First-principles data

Q: What does r²SCAN give for Sc₂GeP in R3̄m?
A: The magnitude of e²qQ/h at the Ge site is 76.2 MHz, the Ge NQR frequency ν_NQR (highest line) is 12.7 MHz, the EFG tensor eigenvalue Vzz for P is -0.13 ×10²¹ V/m² and the ηQ(P) is 0.00.